Simulation summary

formula & symmetry & theory & remark & net magnetic moment [μB/atom] \\
\hline
tetragonal Bi$_{10}$Ca$_{11}$ & I4/mmm & r2SCAN+rVV10 & - & 0.00 \\
tetragonal Nb$_{4}$Ta$_{4}$Ti & I4/mmm & DFT (r2SCAN) & - & 0.00 \\
trigonal Rh$_{2}$Pt$_{3}$Se$_{10}$ & P$\bar{3}$m1 & r2SCAN+rVV10 & - & 0.00 \\
Rh3Ge2Si & P1 & DFT (r2SCAN) & - & 0.00 \\
BeCdSn$_2$P$_4$ & I$\bar{4}$ & hybrid DFT (HSE06) & - & 0.00 \\
tetragonal NbRhO$_{4}$ & I4$_{1}$md & DFT (r2SCAN) & - & 0.00 \\
monoclinic SrAs$_{2}$P & C2/m & DFT (r2SCAN) & - & 0.00 \\
orthorhombic In$_{5}$As$_{3}$S$_{3}$ & Pmm2 & r2SCAN+rVV10 & - & 0.00 \\
Ga4SiS4 & Pa-3 & DFT (r2SCAN) & - & 0.00 \\
triclinic Nb$_{8}$ZrY$_{7}$O$_{32}$ & P1 & r2SCANh & the magnetic order is undecided & 0.02 \\
Ti3P-type Ta$_{3}$Ge & - & OFR2 & - & 0.00 \\
cubic TiCu$_{3}$Se$_{4}$ & P$\bar{4}$3m & DFT (r2SCAN) & - & 0.00 \\